First-principles data

According to DFT-r2SCAN, BaCoFeF7 (C2) has a net magnetic moment μ of 0.0 Bohr magnetons per atom. At the DFT-r2SCAN level, In4AsN3 (Cm) shows a unit-cell parameter a of 13.79 Å, a cell length b of 3.711 Å, a unit cell dimension c of 6.466 Å, a mass density of 6.507 g/cm³, a mean nearest-neighbour distance of 2.236 Å and an interaxial angle β in the conventional cell of 117.2 deg. At the DFT-PBEsol level, PbHfO3 (P4mm) shows a unit-cell parameter a of 4.095 Å, a unit cell dimension c of 4.179 Å, a mass density of 10.28 g/cm³, a mean nearest-neighbour distance of 2.131 Å, a shortest O–X distance (X in the first shell) of 1.978 Å and a longest O bond length in the first coordination shell of 2.201 Å. According to DFT-PBE, ScRh6C2S2 (Pm) (+2% biaxial strain parallel to (100)) has a DOS near E_F (about ±0.4 eV) of 0.642 states/eV per atom, an energy relative to the unstrained structure of 4.939 meV atom⁻¹ and an average in-plane stress (tensile positive) of 2.581 GPa. According to PBE+D3(BJ), TiPtTe4 (P2/m) (at 4 GPa) has a DOS near E_F (about ±0.2 eV) of 0.583 states/eV per atom, a spin polarisation of the electronic states near the Fermi level of 12.74 % and a maximum site-projected spin moment of 0.131 μ_B. At the DFT-PBEsol level, beta-Sn3N4 (P6_3/m) shows a mass density of 5.934 g/cm³, a mean nearest-neighbour distance of 2.026 Å, a unit-cell parameter a of 8.814 Å, a unit cell dimension c of 3.429 Å and a ⟨d_NN⟩ (Sn site, 4-fold coordination) of 2.036 Å. As measured, Sn3N4 (γ, spinel, Fd-3m) has a density of 7.42 g/cm³. According to DFT (LDA), Al2O3 (R-3m) (on the lattice of V2O3) has a calculated band gap of 1.7 eV. In the lab, unstrained Al2O3 (phase not stated) shows a band gap of 8.8 eV (approximate). At the DFT-PBEsol level, MgAg2In (Fm-3m) (remark: without LO-TO splitting) shows a highest-frequency Γ mode without LO–TO splitting of 207 cm^-1. According to DFT-PBEsol, alpha-Si3N4 (P31c) (-0.8% biaxial strain parallel to (0001)) has an energy relative to the unstrained structure of 2.044 meV atom⁻¹ and an average in-plane stress (tensile positive) of -3.832 GPa. According to DFT-PBE, CuAlTe2 (I-42d) has a unit-cell parameter a of 6.091 Å, a unit cell dimension c of 12.11 Å, a mass density of 5.113 g/cm³, a mean nearest-neighbour distance of 2.617 Å, a shortest Al–X distance (X in the first shell) of 2.663 Å and a longest Al bond length in the first coordination shell of 2.663 Å. Measurements on it find a = 5.976, c = 11.8 Å (chalcopyrite, 298 K) and a density of 5.5 g/cm³ (chalcopyrite). At the MACE-MPA-0 (machine-learned potential) level, Y2Zr3Al3 (Amm2) (-1% biaxial strain parallel to (010)) (remark: doubtful: it relaxed to a cell whose proportions differ from the given one's by over 8%) shows an energy relative to the unstrained structure of 0.461 meV atom⁻¹ and an average in-plane stress (tensile positive) of -0.346 GPa. At the PBE+D3 level, MgZn5O6 (Cm) (uniaxial [100] strain of +2.4%) shows a calculated minimum direct energy gap of 1.205 eV. At the DFT-PBEsol level, Hf5SiN8 (F-43m) shows an atomic volume of 12 A^3/atom. According to r²SCAN+rVV10, Cu2NF (P-4m2) has a DOS near E_F (about ±0.2 eV) of 0.312 states/eV per atom and a mean Fermi speed of 3.633 10⁵ m/s. According to DFT (LDA), Ni3Au (R-3m) (+0.75% shear, axes [1-100] and [11-20]) has a DOS near E_F (about ±0.2 eV) of 1.575 states/eV per atom, a mean Fermi speed of 2.224 10⁵ m/s, a spin polarisation of the electronic states near the Fermi level of -75.60 % and a maximum site-projected spin moment of 0.647 μ_B. At the GLLB-SC level, WMoS2Se2 (P3m1) (+1% biaxial strain parallel to (0001)) (remark: doubtful: the k-points may have missed a band edge, or a crossing of bands) shows an electron effective mass m* of 0.57 mₑ.